{"formula": "Ta3NbV2AsP5", "sg": "Cm", "xc": "PBEsol", "V/N [Å³/atom]": 15.0}
{"formula": "Pb4SnSe5", "sg": "I4/mmm", "xc": "PBE", "V/N [Å³/atom]": 29.6}